We ran DFT (PBEsol) on the tetragonal AgCl (1 0 0) surface (P4_2/mnm) (film 7.1 angstroms in thickness) and found that its surface formation energy is 0.05 J m⁻².
We ran DFT (r2SCAN) on Ba2YSnO6 (Fm-3m) and found that its polycrystalline Poisson's ratio ν (Hill average) is 0.286.
We ran DFT (r2SCAN) on orthorhombic Cu2LaSbO2SSe (Imm2) and found that its average volume per atom is 16.7 Å³ per atom.
We ran hybrid DFT (HSE06) on the tetragonal NbRhAu (1 1 0) surface (I4mm) (film 7.1 angstroms in thickness) and found that its work function is 4.88 eV.
We ran hybrid DFT (HSE06) on a Ga substitutional on Zn (Ga_Zn) in trigonal Ca3Cu2Zn2Sb4 (P-3m1) (1 out of 6) and found that its substitutional energy is 0.85 eV.
We ran DFT (PBEsol) on an Al substitutional on Sc (Al_Sc) in orthorhombic ScAgZrSe4 (Imma) (1 out of 4) and found that its substitutional energy is 2.48 eV.
When tetragonal Nb3Ru4Cu (I4/mmm) is calculated with DFT (r2SCAN), the average volume per atom is 15.0 Å³ per atom.
When the tetragonal Hf2Pd3Ag (1 1 0) surface (P4mm) (film 7.3 angstroms in thickness) is calculated with DFT (r2SCAN), the work function is 4.24 eV.
When tetragonal MgTiZn2 (P4/mmm) is calculated with r2SCAN+rVV10, the DOS near EF (about ±0.4 eV) is 0.521 states/eV per atom.
When a Cr substitutional on Fe (Cr_Fe) in cubic Fe3Ga (Pm-3n) (1 out of 24) is calculated with r2SCAN+rVV10 (remark: doubtful), the substitutional energy is 0.42 eV.
When the (100) surface of V7Ru (I4/mmm) (8.4 Å film) is calculated with DFT (r2SCAN), the DOS near EF (about ±0.2 eV) is 1.087 states/eV per atom.
We ran MACE-MPA-0 (machine-learned potential) on Te substituting for Mg in MgO2 (Pa-3) (1 in 16) and found that its substitutional energy is 3.82 eV.
We ran PET-MAD-S 1.6 (machine-learned potential) on Y3Pd3ZnCd2 (Amm2) and found that its isotropic shear modulus μ (Hill approximation) is 27.50 GPa, its Hill Young's modulus EH is 73.91 GPa, its maximum zone-centre phonon frequency ω_max of the modelled cell is 172.6 1/cm, its mixing enthalpy with respect to P-62m YPdZn and P-62m YPdCd is 0.016 meV atom⁻¹, its polycrystalline Poisson's ratio ν (Hill average) is 0.344 and its polycrystalline longitudinal sound velocity is 3.869 km/s.
When the orthorhombic FeIr2Rh (1 1 0) surface (Pmm2) (film 6.5 angstroms in thickness) is calculated with DFT (r2SCAN) (remark: not the ground state), the work function is 5.21 eV.
When the (10-10) surface of Co5Al (P-62m) (14.9 Å film) is calculated with DFT (PBEsol), the average distance from each atom to its closest neighbor is 2.407 Å, the z_max − z_min of the slab's atomic positions is 13.42 Å and the separation of the closest pair of atoms is 2.329 Å.
We ran OFR2 on orthorhombic Sr2Pt4Ga3Bi (C222) and found that its DOS near EF (about ±0.4 eV) is 0.445 states/eV per atom.
When the rhombohedral Co3Ga2Al2 (0001) surface (R-3m) (film 6.4 angstroms in thickness) is calculated with SOGGA, the surface formation energy is 1.70 J m⁻².
As measured, undoped ZnSnO3 (R3c) has a band gap of 3.4 eV. When a Mg substitutional on Zn (Mg_Zn) in LN-type ZnSnO3 (1 out of 8) is calculated with GW (G₀W₀@HSE06), the theoretical width of the largest electronic gap close to EF is 3.818 eV and the theoretical energy gap between occupied and unoccupied states is 3.818 eV.
We ran hybrid DFT (HSE06) on CsKMgCdSb2 (Pmm2) and found that its average volume per atom is 35.3 Å³ per atom.
When Cs2KTiF6 (Fm-3m) is calculated with DFT (r2SCAN), the DOS near EF (about ±0.4 eV) is 0.302 states/eV per atom, the spin polarization ratio near the Fermi energy is 99.98 % and the maximum atom-resolved spin moment is 0.901 μB.
We ran DFT (PBEsol) on a B substitutional on C (B_C) (site 4 of 7) in triclinic Hf3Ta3NbC7 (P1) (1 out of 14) and found that its DOS near EF (about ±0.4 eV) is 0.267 states/eV per atom.
We ran DFT (r2SCAN) on orthorhombic Mg2LaPd (Cmcm) and found that its formation energy is -0.54 eV atom⁻¹.
We ran DFT (r2SCAN) on Ti8N3O2 (C2/m) (remark: doubtful: it includes the strain energy of another functional's geometry) and found that its formation energy is -1.82 eV atom⁻¹.
When ZnN2F2 (C2/m) is calculated with HSE06+D3(BJ), the theoretical width of the largest electronic gap close to EF is 7.282 eV and the theoretical energy gap between occupied and unoccupied states is 7.282 eV.